bilayer of GaSe-type GaInSe2 (Se-In-Ga-Se from the bottom) on ZrSe2 in AbC AbbA stacking, sites labeled bottom to top, uppercase for anions and lowercase for cations, strained to the same lattice parameter by DFT (LDA) (remark: not checked against measurements) => E_VBM − E_vac (top side) -5.474 eV, CB edge position vs. top vacuum level -5.056 eV
parallel AbC BcA-stacked bilayer ZnI2 (CdI2-type), bottom-up stacking notation, uppercase anions by DFT (LDA) (remark: not checked against measurements) => E_VBM − E_vac (top side) -6.031 eV, CB edge position vs. top vacuum level -4.446 eV
PtSSe-GaS heterobilayer in AbbA CbA stacking with PtSSe uppermost, its Se atoms at the interface, Pt in the middle and S outermost, sites labeled bottom to top, uppercase for anions and lowercase for cations, strained to the same lattice parameter by optB86b-vdW (remark: not checked against measurements) => E_VBM − E_vac (top side) -6.498 eV, CB edge position vs. top vacuum level -4.961 eV
parallel AbC BcA-stacked bilayer PbCl2 (CdI2-type), bottom-up stacking notation, uppercase anions by rev-vdW-DF2 (remark: not checked against measurements) => E_VBM − E_vac (top side) -7.478 eV, CB edge position vs. top vacuum level -4.476 eV
an α-In2Se3-type monolayer of In2Te3, relaxed from a polar start, fourfold metal below and sixfold above by HSE06 on r2SCAN+rVV10 geometries (remark: not checked against measurements) => valence band maximum at 0.29 of the way from Γ to M relative to the upper vacuum level -5.974 eV, CBM at Γ vs. vacuum (top surface) -4.683 eV
AlInSe2Te in a single α-In2Se3-type layer with bottom-up stacking Se, Al, Te, In, Se, polar form: fourfold metal down, structure: reversed, fourfold metal up, lattice of the polar form by r2SCAN+rVV10 (remark: not checked against measurements) => valence band maximum at 0.13 of the way from Γ to M relative to the upper vacuum level -4.902 eV, CBM at Γ vs. vacuum (top surface) -4.006 eV
CuInP2S6-type monolayer of CuGaP2Se6, relaxed from a polar start, dipole pointing up by HSE06 on r2SCAN+rVV10 geometries (remark: not checked against measurements; another form is lower than the polar one) => E_VBM(K) − E_vac (top side) -6.006 eV, CBM at Γ vs. vacuum (top surface) -4.121 eV
antiparallel bilayer of CdI2-type ZnCl2 on GaS in AbbA CbA stacking, sites labeled bottom to top, uppercase for anions and lowercase for cations, strained to the same lattice parameter by HSE06 on r2SCAN+rVV10 geometries (remark: not checked against measurements) => valence-band maximum (VBM) energy referenced to the upper vacuum level, at a fraction 0.27 of the path from Γ to K -6.732 eV, proportion of the valence-band-edge state localised in layer 1 from the bottom 97 %, proportion of the valence-band-edge state localised in layer 2 from the bottom 3 %, CBM energy at the M point referenced to the top-surface vacuum level -3.481 eV, proportion of the conduction-band-edge state localised in layer 1 from the bottom 97 %, proportion of the conduction-band-edge state localised in layer 2 from the bottom 3 %
vertical stack of monolayer HfS2 (top) and polar monolayer CuGaP2Se6 (bottom), polar layer strained into a √3×√3 on 1×1 coincidence cell at 30° rotation, its side without copper facing HfS2 and its dipole pointing the opposite way by rev-vdW-DF2 with spin-orbit coupling (remark: not checked against measurements) => minus the ionisation energy measured to the vacuum above, at Γ in the supercell's folded Brillouin zone -5.772 eV, proportion of the valence-band-edge state localised in layer 1 from the bottom 100 %, proportion of the valence-band-edge state localised in layer 2 from the bottom 0.00 %, E_CBM − E_vac(above) at M of the supercell's folded zone -5.360 eV, proportion of the conduction-band-edge state localised in layer 1 from the bottom 2 %, proportion of the conduction-band-edge state localised in layer 2 from the bottom 98 %
4 layers of GaSe stacked AbbA BccB CbbC BaaB (anion sites in capitals), bottom-up stacking notation, uppercase anions by HSE06 on r2SCAN+rVV10 geometries (remark: not checked against measurements) => valence band maximum at 0.08 of the way from Γ to M relative to the upper vacuum level -5.750 eV, proportion of the valence-band-edge state localised in layer 1 from the bottom 13 %, proportion of the valence-band-edge state localised in layer 2 from the bottom 35 %, proportion of the valence-band-edge state localised in layer 3 from the bottom 37 %, proportion of the valence-band-edge state localised in layer 4 from the bottom 15 %, CBM at Γ vs. vacuum (top surface) -3.618 eV
CuInP2S6-type monolayer of AgGaP2S6, structure relaxed starting from a polar configuration by DFT (r2SCAN) (remark: not checked against measurements; it has no polar well) => E_VBM − E_vac (top side) -6.064 eV, CB edge position vs. top vacuum level -4.375 eV
bilayer of H-WSeTe (Se-W-Te from the bottom) on H-WSeTe (Te-W-Se from the bottom) in AbA BaB stacking, bottom-up stacking notation, uppercase anions by r2SCAN+rVV10 (remark: not checked against measurements) => VBM at Γ relative to the vacuum level above -4.326 eV, proportion of the valence-band-edge state localised in layer 1 from the bottom 50 %, proportion of the valence-band-edge state localised in layer 2 from the bottom 50 %, CB edge position (0.55 of the way from the zone centre to K) vs. top vacuum level -3.299 eV, proportion of the conduction-band-edge state localised in layer 1 from the bottom 50 %, proportion of the conduction-band-edge state localised in layer 2 from the bottom 50 %
a bilayer of H-MoSeTe (Te-Mo-Se from the bottom) on H-MoSeTe (Se-Mo-Te from the bottom) in AbA BaB stacking, sites lettered from the bottom, anions in capitals by optB86b-vdW (remark: not checked against measurements) => E_VBM − E_vac (top side) -5.599 eV, CB edge position vs. top vacuum level -4.536 eV
Ga2SeTe (GaSe structure) bilayer, AbbA BccB, layers ordered Se-Ga-Ga-Te then Te-Ga-Ga-Se going up, bottom-up stacking notation, uppercase anions by DFT (LDA) (remark: not checked against measurements) => E_VBM − E_vac (top side) -5.487 eV, CB edge position vs. top vacuum level -4.463 eV
a bilayer of GaSe-type Ga2SeTe (Se-Ga-Ga-Te from the bottom) on SnSe2 in AbC BccB stacking, sites lettered from the bottom, anions in capitals, strained to a common lattice by rev-vdW-DF2 (remark: not checked against measurements; rough, as the gap is nearly or fully closed) => E_VBM − E_vac (top side) -5.094 eV, CB edge position vs. top vacuum level -5.057 eV
bilayer of GaSe-type GaInS2 (S-In-Ga-S from the bottom) on PtSe2 in AbC BccB stacking, sites labeled bottom to top, uppercase for anions and lowercase for cations, strained to the same lattice parameter by r2SCAN+rVV10 (remark: not checked against measurements) => valence-band maximum (VBM) energy referenced to the upper vacuum level, at a fraction 0.24 of the path from Γ to K -5.522 eV, proportion of the valence-band-edge state localised in layer 1 from the bottom 82 %, proportion of the valence-band-edge state localised in layer 2 from the bottom 18 %, CBM energy vs. the upper vacuum level (at 0.48 of Γ→M) -3.951 eV, proportion of the conduction-band-edge state localised in layer 1 from the bottom 95 %, proportion of the conduction-band-edge state localised in layer 2 from the bottom 5 %
bilayer of GaSe-type Ga2SeTe (Se-Ga-Ga-Te from the bottom) on ZrSe2 in AbC AccA stacking, sites labeled bottom to top, uppercase for anions and lowercase for cations, strained to the same lattice parameter by r2SCAN+rVV10 (remark: not checked against measurements) => VBM at Γ relative to the vacuum level above -5.115 eV, proportion of the valence-band-edge state localised in layer 1 from the bottom 0.00 %, proportion of the valence-band-edge state localised in layer 2 from the bottom 100 %, CBM energy at the M point referenced to the top-surface vacuum level -4.742 eV, proportion of the conduction-band-edge state localised in layer 1 from the bottom 99 %, proportion of the conduction-band-edge state localised in layer 2 from the bottom 1 %
antiparallel ZnBr2/ZrSe2 heterobilayer (CdI2-type ZnBr2 on top) in AbC AcB stacking, sites labeled bottom to top, uppercase for anions and lowercase for cations, strained to the same lattice parameter by HSE06 on r2SCAN+rVV10 geometries (remark: not checked against measurements) => VBM at Γ relative to the vacuum level above -6.032 eV, proportion of the valence-band-edge state localised in layer 1 from the bottom 100 %, proportion of the valence-band-edge state localised in layer 2 from the bottom 0.00 %, CBM energy at the M point referenced to the top-surface vacuum level -4.935 eV, proportion of the conduction-band-edge state localised in layer 1 from the bottom 100 %, proportion of the conduction-band-edge state localised in layer 2 from the bottom 0.00 %
untwisted (0°) GaS bilayer with AbbA BccB interlayer registry, compressive normal stress of 1 GPa across the layers, letters run bottom to top, capital letters denote anions by HSE06 on r2SCAN+rVV10 geometries (remark: not checked against measurements) => valence-band maximum (VBM) energy referenced to the upper vacuum level, at a fraction 0.13 of the path from Γ to K -6.424 eV, proportion of the valence-band-edge state localised in layer 1 from the bottom 50 %, proportion of the valence-band-edge state localised in layer 2 from the bottom 50 %, CBM energy at the M point referenced to the top-surface vacuum level -3.660 eV, proportion of the conduction-band-edge state localised in layer 1 from the bottom 48 %, proportion of the conduction-band-edge state localised in layer 2 from the bottom 52 %
bilayer of GaSe-type GaInS2 (S-In-Ga-S from the bottom) on GaSe in AbbA CaaC stacking, sites labeled bottom to top, uppercase for anions and lowercase for cations, strained to the same lattice parameter by rev-vdW-DF2 with spin-orbit coupling (remark: not checked against measurements) => valence-band maximum (VBM) energy referenced to the upper vacuum level, at a fraction 0.18 of the path from Γ to K -5.625 eV, proportion of the valence-band-edge state localised in layer 1 from the bottom 80 %, proportion of the valence-band-edge state localised in layer 2 from the bottom 20 %, CBM at Γ vs. vacuum (top surface) -4.602 eV, proportion of the conduction-band-edge state localised in layer 1 from the bottom 13 %, proportion of the conduction-band-edge state localised in layer 2 from the bottom 87 %
a bilayer of GaSe-type Ga2SSe (S-Ga-Ga-Se from the bottom) on GaSe in AbbA BccB stacking, sites lettered from the bottom, anions in capitals, strained to a common lattice by rev-vdW-DF2 with spin-orbit coupling (remark: not checked against measurements) => valence-band maximum (VBM) energy referenced to the upper vacuum level, at a fraction 0.14 of the path from Γ to K -5.565 eV, proportion of the valence-band-edge state localised in layer 1 from the bottom 64 %, proportion of the valence-band-edge state localised in layer 2 from the bottom 36 %, CBM at Γ vs. vacuum (top surface) -4.203 eV, proportion of the conduction-band-edge state localised in layer 1 from the bottom 13 %, proportion of the conduction-band-edge state localised in layer 2 from the bottom 87 %
monolayer ZrSSe on monolayer SnS2, S-Zr-Se from the bottom, in AbC AbC stacking, sites labeled bottom to top, uppercase for anions and lowercase for cations, strained to the same lattice parameter by optB86b-vdW (remark: not checked against measurements) => E_VBM − E_vac (top side) -5.928 eV, CB edge position vs. top vacuum level -5.498 eV
antiparallel bilayer of Bi2SeTe2 in AbCaB CbAcB stacking, bottom-up stacking notation, uppercase anions by rev-vdW-DF2 (remark: not checked against measurements) => E_VBM − E_vac (top side) -5.321 eV, CB edge position vs. top vacuum level -4.745 eV
single-layer GaSe-structured AlTe atop a polar single layer of α-In2Se3-structured In2S3, (1×1)/(1×1) cell, polar layer strained to fit, dipole directed at the GaSe-type AlTe on the fourfold-metal side by HSE06 on r2SCAN+rVV10 geometries (remark: not checked against measurements) => valence-band maximum (VBM) energy referenced to the upper vacuum level, at a fraction 0.19 of the path from Γ to K -5.713 eV, proportion of the valence-band-edge state localised in layer 1 from the bottom 12 %, proportion of the valence-band-edge state localised in layer 2 from the bottom 88 %, CBM at Γ vs. vacuum (top surface) -4.349 eV, proportion of the conduction-band-edge state localised in layer 1 from the bottom 89 %, proportion of the conduction-band-edge state localised in layer 2 from the bottom 11 %
ZrSSe (S-Zr-Se upward) on ZrSe2, AbC BaC stacked heterobilayer, sites labeled bottom to top, uppercase for anions and lowercase for cations, strained to the same lattice parameter by DFT (LDA) (remark: not checked against measurements; rough, as the gap is nearly or fully closed) => E_VBM − E_vac (top side) -5.723 eV, CB edge position vs. top vacuum level -5.578 eV
double-layer MoSi2N4 with no interlayer rotation and AbBcBbA BcCaCcB stacking order, compressive normal stress of 1 GPa across the layers, letters run bottom to top, capital letters denote anions by optB86b-vdW (remark: not checked against measurements) => E_VBM − E_vac (top side) -5.335 eV, CB edge position vs. top vacuum level -3.782 eV
a 6-layer stack of MoS2 in AbA BcB CaC AbA CaC BcB stacking, sites lettered from the bottom, anions in capitals by rev-vdW-DF2 (remark: not checked against measurements) => E_VBM − E_vac (top side) -5.433 eV, CB edge position vs. top vacuum level -4.543 eV
an α-In2Se3-type monolayer of AlInS3 (S-Al-S-In-S from the bottom), relaxed from a polar start, fourfold metal below and sixfold above by DFT (r2SCAN) (remark: not checked against measurements; another form is lower than the polar one) => E_VBM − E_vac (top side) -7.220 eV, CB edge position vs. top vacuum level -5.130 eV
bilayer of BiTeI (Te-Bi-I from the bottom) in AbC AbC stacking, bottom-up stacking notation, uppercase anions by rev-vdW-DF2 (remark: not checked against measurements) => E_VBM − E_vac (top side) -6.069 eV, CB edge position vs. top vacuum level -4.891 eV
In2SSe2 quintuple layer of α-In2Se3 type (Se-In-S-In-Se from the top), relaxed from a polar start, tetrahedral metal below and octahedral metal above by DFT (PBEsol) (remark: not checked against measurements) => E_VBM − E_vac (top side) -6.398 eV, CB edge position vs. top vacuum level -5.520 eV
vertical stack of monolayer HfS2 (top) and polar monolayer CuBiP2S6 (bottom), polar layer strained into a √3×√3 on 1×1 coincidence cell at 30° rotation, its side without copper facing HfS2 and its dipole pointing the opposite way by r2SCAN+rVV10 (remark: not checked against measurements) => valence band maximum relative to the vacuum above (at 0.47 of the way from Γ to M in the supercell's folded zone) -6.401 eV, proportion of the valence-band-edge state localised in layer 1 from the bottom 98 %, proportion of the valence-band-edge state localised in layer 2 from the bottom 2 %, E_CBM − E_vac(above) at M of the supercell's folded zone -5.114 eV, proportion of the conduction-band-edge state localised in layer 1 from the bottom 1 %, proportion of the conduction-band-edge state localised in layer 2 from the bottom 99 %
monolayer AlSe (GaSe type) on monolayer HfSe2, parallel-stacked, AbC BccB, sites labeled bottom to top, uppercase for anions and lowercase for cations, strained to the same lattice parameter by rev-vdW-DF2 with spin-orbit coupling (remark: not checked against measurements) => VBM at Γ relative to the vacuum level above -5.472 eV, proportion of the valence-band-edge state localised in layer 1 from the bottom 100 %, proportion of the valence-band-edge state localised in layer 2 from the bottom 0.00 %, CBM energy at the M point referenced to the top-surface vacuum level -5.133 eV, proportion of the conduction-band-edge state localised in layer 1 from the bottom 100 %, proportion of the conduction-band-edge state localised in layer 2 from the bottom 0.00 %